{"formula": "Zr2HfPdSi4", "sg": "Pm", "xc": "DFT-r2SCAN", "unit-cell edge length a [Å]": 5.158, "cell length b [Å]": 3.729, "unit-cell parameter c [Å]": 7.144, "ρ_calc [g/cc]": 7.005, "average nearest-neighbor distance [Å]": 2.537, "lattice angle β of the conventional cell [deg]": 90.47}
{"formula": "LaSc3As4Se4", "sg": "#6", "xc": "N12", "mean atomic volume [A^3/atom]": 20.2}
{"formula": "TiV5", "sg": "#65", "xc": "DFT-PBEsol", "remark": "without LO-TO splitting", "highest Γ-point phonon frequency [cm⁻¹]": 269}
{"formula": "Ag2Pt2Ga", "sg": "#71", "xc": "PET-MAD-S 1.6 (machine-learned potential)", "formation enthalpy [eV atom⁻¹]": -0.21}